DFT results

| Compound | Symmetry | Case | Theory | Remark | Result |
|---|---|---|---|---|---|
| Y4ScS5 | I4/mmm | neutral S vacancy (next to 6 Y), 50-atom cell | r2SCAN | - | average DOS within approximately ±0.4 eV of the Fermi level 0.472 states/eV per atom |
| rock-salt tantalum(IV) carbide | - | In substituting for Ta (In_{Ta}), 1/27 substitution | MS-PBEl | - | average DOS within approximately ±0.4 eV of the Fermi level 0.275 states/eV per atom |
| hexagonal Ni3SrSi2 | #194 | - | PBEsol | - | average DOS within approximately ±0.4 eV of the Fermi level 0.497 states/eV per atom |
| tetragonal TiKF2Cl2 | #123 | neutral native K interstitial (K_{i}), 24-site supercell | OFR2 | - | average DOS within approximately ±0.4 eV of the Fermi level 0.324 states/eV per atom; spin polarization near EF 99.34 %; net μ_spin per cell 5 Bohr magnetons; highest spin magnetic moment among all atomic sites 1.092 Bohr magnetons |
| tetragonal Nb5Se4 | #87 | Bi substituting for Nb (Bi_{Nb}) (7-fold site), 1/15 substitution | PBEsol | - | average DOS within approximately ±0.4 eV of the Fermi level 0.552 states/eV per atom |
| tetragonal NbScAs | #129 | Ti substituting for Sc (Ti_{Sc}), 1/8 substitution | r2SCAN+rVV10 | - | average DOS within approximately ±0.4 eV of the Fermi level 0.541 states/eV per atom |
| Ru3IrCu2Al6 | P4mm | neutral Ru vacancy (site 1 of 3), 48-atom cell | r2SCAN+SOC | - | average DOS within approximately ±0.4 eV of the Fermi level 0.368 states/eV per atom |
| orthorhombic Cu2CaAs2 | #67 | Co substituting for Cu (Co_{Cu}) (5-fold site), 1/12 substitution | LDA | - | average DOS within approximately ±0.4 eV of the Fermi level 0.328 states/eV per atom |
| tetragonal AlBa2 | #139 | Zn substituting for Al (Zn_{Al}), 1/9 substitution | HSE06 | - | average DOS within approximately ±0.4 eV of the Fermi level 0.727 states/eV per atom |
| cubic Ir3Co | #221 | - | vdW-DF2 | - | average DOS within approximately ±0.4 eV of the Fermi level 1.433 states/eV per atom |
| 4H(b)-tantalum(IV) selenide | - | Au substituting for Ta (Au_{Ta}) (site 2 of 2), 1/12 substitution | HSE06+D3(BJ) | - | average DOS within approximately ±0.4 eV of the Fermi level 0.429 states/eV per atom |
| orthorhombic PtIr5Sc6 | #65 | neutral Sc monovacancy (V_{Sc}) (next to 7 Ir, 1 Pt and 6 Sc), 36-site supercell | PBEsol | - | average DOS within approximately ±0.4 eV of the Fermi level 0.330 states/eV per atom |
| tetragonal Ru4TaHf3 | #123 | neutral Ta monovacancy (V_{Ta}), 32-site supercell | r2SCAN | - | average DOS within approximately ±0.4 eV of the Fermi level 0.211 states/eV per atom |
| cubic In7Pd3 | #229 | - | r2SCAN+rVV10 | - | average DOS within approximately ±0.4 eV of the Fermi level 0.211 states/eV per atom |
| Mn5Si3-type Y5Si3 | - | Nb substituting for Si (Nb_{Si}), 1/12 substitution | PBEsol | - | average DOS within approximately ±0.4 eV of the Fermi level 0.747 states/eV per atom |
| rhombohedral Mo2Si5C7 | #160 | P substituting for Si (P_{Si}) (site 4 of 5), P doping level: 20% | HSE06 | - | average DOS within approximately ±0.4 eV of the Fermi level 0.225 states/eV per atom |
| monoclinic Al6Co5 | #12 | Pt substituting for Co (Pt_{Co}) (14-fold site), 1/15 substitution | PBEsol | - | average DOS within approximately ±0.4 eV of the Fermi level 0.451 states/eV per atom |
| AlNb2C MAX phase | #194 | Mg substituting for Al (Mg_{Al}), Mg doping level: 25% | WC | - | average DOS within approximately ±0.4 eV of the Fermi level 0.441 states/eV per atom |
| monoclinic Ni3RhGe4 | #6 | neutral Ge monovacancy (V_{Ge}) (site 1 of 4), 32-site supercell | vdW-DF2 | - | average DOS within approximately ±0.4 eV of the Fermi level 0.420 states/eV per atom |
| rhombohedral PtTi3Se6 | #148 | neutral interstitial O atom (O_{i}), 30-site supercell | r2SCAN | doubtful: the average over energy may be far from the value at the Fermi level itself, and can even change the other way | average DOS within approximately ±0.4 eV of the Fermi level 0.480 states/eV per atom |
| hexagonal Sn3Ti5 | #193 | Lu substituting for Sn (Lu_{Sn}), 1/12 substitution | LDA | - | average DOS within approximately ±0.4 eV of the Fermi level 1.061 states/eV per atom |
| hexagonal Rh3La2Ge | #194 | Sb substituting for Ge (Sb_{Ge}), 1/6 substitution | HSEsol | - | average DOS within approximately ±0.4 eV of the Fermi level 0.510 states/eV per atom |
| A15 PtMo3 | #223 | As substituting for Pt (As_{Pt}), As doping level: 12.5% | HSE06 | - | average DOS within approximately ±0.4 eV of the Fermi level 0.703 states/eV per atom |
| SrPt3Si2 | P63/mmc | - | MS-PBEl | doubtful | average DOS within approximately ±0.4 eV of the Fermi level 0.403 states/eV per atom |
| monoclinic Sc4H11F | #8 | - | PBEsol | - | average DOS within approximately ±0.4 eV of the Fermi level 0.049 states/eV per atom |
| monoclinic Zn3AuIr2 | #10 | - | HSE06 | - | average DOS within approximately ±0.4 eV of the Fermi level 0.160 states/eV per atom; G_Hill 84.04 GPa; Hill-averaged Young's modulus 219.8 GPa; Voigt-Reuss-Hill Poisson ratio ν_VRH 0.308; longitudinal wave velocity of the polycrystalline aggregate 4.465 km s⁻¹; aggregate shear-wave velocity VS 2.352 km s⁻¹ |
| USiS | P4/nmm | neutral H interstitial, 24-atom cell | PBEsol+D4 | - | average DOS within approximately ±0.4 eV of the Fermi level 1.538 states/eV per atom; spin polarization near EF 52.67 %; net μ_spin per cell 13.93 Bohr magnetons; highest spin magnetic moment among all atomic sites 1.433 Bohr magnetons |
| LaRhP | I41md | Cl substituting for P, 1 in 10 | r2SCAN+SOC | - | average DOS within approximately ±0.4 eV of the Fermi level 0.511 states/eV per atom |
| orthorhombic RuNbP | #62 | - | r2SCAN+SOC | - | average DOS within approximately ±0.4 eV of the Fermi level 0.370 states/eV per atom |
| orthorhombic Ni3Co5 | #65 | Rh substituting for Co (Rh_{Co}) (site 1 of 3), 1/20 substitution | PBEsol | - | average DOS within approximately ±0.4 eV of the Fermi level 1.123 states/eV per atom; spin polarization near EF -61.83 %; net μ_spin per cell 40.23 Bohr magnetons; highest spin magnetic moment among all atomic sites 1.721 Bohr magnetons |
| trigonal ZrHf3N2 | #164 | Mo substituting for Zr (Mo_{Zr}), 1/6 substitution | r2SCAN+SOC | - | average DOS within approximately ±0.4 eV of the Fermi level 0.578 states/eV per atom |
| CaHfIr | P4/nmm | Nb substituting for Hf, 1 in 8 | r2SCAN-L | - | average DOS within approximately ±0.4 eV of the Fermi level 0.882 states/eV per atom |